* In2GaAlAs4 (P-4m2): DFT-PBEsol (remark: doubtful: the gap is so narrow that the bands may be inverted) me* 0.02 m_e
* PdBrCl (R3m, rhombohedral), superlattice with 1/1 periodicity: rev-vdW-DF2 crystal density 5.485 g/cc, mean nearest-neighbour (NN) spacing 2.572 angstrom, lattice parameter along the a axis 3.736 angstrom, unit cell dimension c 16.66 angstrom, mean bond length at the Br site for 3-fold coordination 2.633 angstrom, mean bond length at the Cl site for 3-fold coordination 2.541 angstrom
* IrAlCu2Ni2Mo2 (Pmmm, orthorhombic), superlattice with 1/1 periodicity: DFT (LDA) DOS within ~0.4 eV of EF 1.007 states/eV per atom
* NbSSe, nanosheet, bilayer, parallel stacking, Se over S: PBE+D3(BJ) lattice parameter along the a axis 3.366 angstrom, mean nearest-neighbour (NN) spacing 2.508 angstrom, out-of-plane distance between the outermost atoms 9.805 angstrom, centre-to-centre interlayer spacing 6.558 angstrom
* ordered InSe0.5S0.5, nanosheet, bilayer, one layer rotated by 180°, S directly above Se: PBE+D3(BJ) adhesion energy between the two layers 0.187 J/m2
* ordered Sn0.5Ge0.5P0.5As0.5 (Cm, monoclinic): PET-OMat-S (machine-learned potential) enthalpy of formation 0.05 eV/atom
* Ta2AsP (Imm2): rSCAN enthalpy of formation -0.85 eV/atom
* NbSeTe, sheet: DFT (LDA) (remark: doubtful) work function Φ 5.22 eV
* PbGePAs (Cm, monoclinic): revPBE+D3(BJ) (remark: doubtful) DOS within ~0.4 eV of EF 0.393 states/eV per atom
* silver indium telluride (AgInTe2) (I-42d, tetragonal): PET-OMat-S (machine-learned potential) enthalpy of formation -0.30 eV/atom; vs experiment: formation enthalpy = -123 kJ/mol
* niobium disulfide (NbS2), nanosheet, bilayer, parallel stacking, S over Nb: PBE+D3(BJ) lattice parameter along the a axis 3.304 angstrom, mean nearest-neighbour (NN) spacing 2.468 angstrom, out-of-plane distance between the outermost atoms 9.074 angstrom, centre-to-centre interlayer spacing 5.935 angstrom
* ordered Ga0.5In0.5As0.5Sb0.5 (R3m, rhombohedral): DFT-PBE (remark: doubtful: it includes the strain energy of another functional's geometry) enthalpy of formation -0.20 eV/atom